With r²SCAN, we obtain for the (2$\bar{1}$$\bar{1}$6) face of Ca$_{2}$InTaO$_{6}$ (R3, #146) a surface energy γ of 1.41 J m⁻².
With r2SCAN+rVV10, we obtain for the (010) face of Zr$_{3}$Ag$_{4}$Zn$_{2}$ (Cccm, #66) a workfunction of 4.56 eV.
Calculations on CdGeAsP (I2$_{1}$2$_{1}$2$_{1}$, #24) with phonons at Γ and the response to a field (r2SCAN) yield a static dielectric constant used in AMSET of 14.8 and an effective PO phonon energy ħω_PO of 30 meV.
With linear response in r2SCAN, we obtain for Pr2Er3Se6 (C2/m) an electron-phonon coupling constant of 0.41.
Calculations on Tl2HfTe3 (P21/m) (temperature: 600, bands: hse06, carriers: holes, doping: 19) with perturbation theory (r2SCAN) yield an ion-clamped dielectric constant passed to AMSET of 13.0.
Calculations on orthorhombic yttrium titanium boride (YTiB4) (Cmmm) with r²SCAN yield a volumetric mass density of 4.70 g/cm³, an energy above the convex hull of competing phases of 121 meV per atom, a cohesion energy of 6.35 eV/atom and a DOS at E$_{F}$ of 0.35 per eV per atom.
With Ziman's formula (on r2SCAN's electron-phonon coupling, with PBEsol's spin-orbit correction), we obtain for K2Pd2Sn (Immm) (spin-orbit: if heavy) a temperature coefficient of the phonon-limited resistivity at 300 K (r2SCAN, with any spin-orbit correction) of 0.341 % per K.
With r²SCAN, we obtain for CaZnSiO$_{4}$·H$_{2}$O (Cc, #9) a modulus of rigidity (G) of 46 GPa and a Young's modulus of 120 GPa.